Simulation summary

strontium–barium neutral-atom pair in isolation, energetically lowest electronic state obtained
functional: scalar-relativistic r²SCAN
highest occupied one-electron energy level at an internuclear separation of 1.4 Å: -2.96 eV
highest occupied one-electron energy level at an internuclear separation of 1.5 Å: -2.92 eV
highest occupied one-electron energy level at an internuclear separation of 1.6 Å: -2.45 eV
highest occupied one-electron energy level at an internuclear separation of 1.8 Å: -2.39 eV
highest occupied one-electron energy level at an internuclear separation of 2 Å: -2.45 eV
highest occupied one-electron energy level at an internuclear separation of 2.2 Å: -2.54 eV

Si0.5Ge0.5(100), with OH on each dimer's Si and H on its Ge, on alternate sides of the row, band of the bend of GeH bonded to two Ge and Si (mixed with the bend of GeH bonded to Ge and two Si; 2 modes per cell), 1.2 nm² cell
functional: rev-vdW-DF2
remark: one random arrangement of the alloy
mean harmonic wavenumber weighted by IR intensity: 522 cm⁻¹

molybdenum phosphide (MoP) (space group P-6m2), free-standing (0001) slab, 3.02 nm thick,, 19-atomic-layer slab, P termination on both surfaces, 300 K, current ∥ [11-20]
functional: DFT (r2SCAN)
remark: not checked against measurements
ballistic conductance normalised to width: 20.3 G₀/nm
specific ballistic conductance Gb/A: 0.521 ×10¹⁵ S/m²
Sharvin conductance per unit area relative to the bulk value: 0.869
σ/σ_bulk (same constant τ): 0.666

amorphous In-Zn oxide (In:Zn = 1:3), Zn atom (bonded to 4 O; 3.92 Å from the defect) at an O vacancy (charge 0; the missing O was bonded to 1 In and 3 Zn; nearest metals Zn at 1.6 Å, Zn at 1.8 Å, In at 1.9 Å, Zn at 3.1 Å and Zn at 3.2 Å)
functional: DFT (r2SCAN)
remark: not checked against measurements; a learned potential made the glass; it may ionize in a larger cell; with the core hole its sign may differ
ΔEB(Zn 1s, initial state) with respect to the pristine-film Zn average: 0.18 eV
Zn 1s binding energy shift in the initial-state approximation, relative to the same atom without the defect: 0.07 eV